First-principles data

compound & case & functional & remark & result \\
\hline
B-doped monoclinic ZrO$_{2}$ (P21/c) with B on 6.25% of cation sites and charge-compensating vacancies on 1.56% of O sites & unstressed, disorder represented by a single Zr$_{30}$B$_{2}$O$_{63}$ quasirandom cell & r²SCAN & not checked against measurements & mean high-frequency relative permittivity 4.68 \\
amorphous In-Ga-Zn-O (In:Ga:Zn = 4:2:3) & O atom (bonded to 3 In and 1 Zn at 2.06 to 2.21 Å), defect-free quenched configuration #5 & HSE06 on r²SCAN geometries & such values missed their lab check; a learned potential made the glass & ¹⁷O NMR quadrupolar coupling parameter C_Q -2.04 MHz \\